[PBE] fcc calcium: density of states within about 0.4 eV of the Fermi level = 1.091 states/eV per atom, Drude plasma energy (mean over directions) = 4.582 eV, resistivity times mean free path, ρλ (mean over directions) = 11.39 10⁻¹⁶ Ω m²
[rev-vdW-DF2] trigonal Ca2Mg2CdCuS6 (space group P31m) (remark: doubtful): density of states within about 0.4 eV of the Fermi level = 0.334 states/eV per atom
[PBE] trigonal Pd2Si (palladium silicide) (space group P31m), neutral silicon monovacancy (site 2 of 2), 27 atoms per supercell: density of states within about 0.4 eV of the Fermi level = 0.338 states/eV per atom
[r²SCAN+SOC] NbWS4, two-dimensional crystal: density of states within about 0.4 eV of the Fermi level = 0.396 states/eV per atom
[LAK] orthorhombic ordered Zr0.5Ti0.5Si2 (space group F222), zirconium-site hafnium, doped with 25% hafnium: density of states within about 0.4 eV of the Fermi level = 0.318 states/eV per atom
[PBE] monoclinic ordered Zr0.5Ti0.5 (space group C2/m): density of states within about 0.4 eV of the Fermi level = 1.348 states/eV per atom, Drude plasma energy (mean over directions) = 3.626 eV, resistivity times mean free path, ρλ (mean over directions) = 12.05 10⁻¹⁶ Ω m², energy of mixing from Zr and Ti in the P63/mmc structure = 54.57 meV/atom
[PBEsol] tetragonal CoNiAl2 (space group P4/mmm), cobalt-site platinum, doped with 12.5% platinum: density of states within about 0.4 eV of the Fermi level = 0.545 states/eV per atom
[PBEsol] hexagonal close-packed osmium, substitutional silver impurity, biaxial ε_∥ = +1.5% on (0001), 6.25% Ag: density of states within about 0.4 eV of the Fermi level = 0.728 states/eV per atom
[PBE] RbAu4In2 (space group I4/mcm), Cs substituting for Rb, 1 in 4: density of states within about 0.4 eV of the Fermi level = 0.337 states/eV per atom
[r²SCAN+D3(BJ)] Nb2W2SSe7 (space group Pm), Sb substituting for Se (site 7 of 7), 14.3% Sb: density of states within about 0.4 eV of the Fermi level = 0.339 states/eV per atom
[r²SCAN+SOC] orthorhombic Ti4Ta2NbVSi8 (space group Cmmm): density of states within about 0.4 eV of the Fermi level = 0.505 states/eV per atom
[LDA] Zr5SiSb3 (space group P63/mcm), Sn substituting for Sb, 8.33% Sn: density of states within about 0.4 eV of the Fermi level = 0.448 states/eV per atom